Simulation summary

| compound | case | method | remark | ¹⁷O NMR quadrupolar coupling parameter C_Q [MHz] |
|---|---|---|---|---|
| a-InGaZnO4 at a low density of 5.53 g/cm³ | O atom (bonded to 1 In and 2 Ga at 1.84 to 2.23 Å), non-defective cell, melt-quench realization 1 | r2SCAN with semicore states | such values missed their lab check; a learned potential made the glass | 5.14 |